DFT results

Sr₃Ru₂O₉ in P1̄, no. 2 by DFT-r2SCAN => elastic constant (C44) 26.3 GPa, elastic constant (C55) 37.0 GPa, elastic constant (C66) 27.2 GPa, elastic constant (C14) -5.1 GPa, elastic constant (C15) 6.3 GPa, elastic constant (C16) -13.6 GPa
Mg₅Ni in Pmma, no. 51 by DFT-r2SCAN => mean Bader basin volume (Mg) 13.5 Å³, mean Bader basin volume (Ni) 51.5 Å³
CeEuO₂Br₂ in P4mm, no. 99 by DFT-HSE06 => calculated least direct gap 0.38 eV
CuCo2Cl6 in C2/c by r2SCAN+U+rVV10 => quadrupole coupling size (Co) 25.9 MHz, highest NQR line (Co) 5.52 MHz
PuHCl in R3̄m, no. 166 by r2SCAN+rVV10 => formation energy -1.44 eV/atom
BaPt₂Zn₄ in P4₂/mnm, no. 136 by DFT-r2SCAN => interband ε2 (3 eV) 12, interband ε2 (5 eV) 5.2
ZnNi2O3(O2) in C2/m by r2SCAN+U => mean Bader basin volume (Zn) 10.8 Å³, mean Bader basin volume (Ni) 9.9 Å³, mean Bader basin volume (O) 14.1 Å³
Y₇GaS₅ in Cmcm, no. 63 by DFT-r2SCAN => field gradient Vzz (Ga) -2.68 ×10²¹ V/m², field gradient's asymmetry (Ga) 0.92, quadrupole coupling size (Ga) 11.1 MHz, highest NQR line (Ga) 6.28 MHz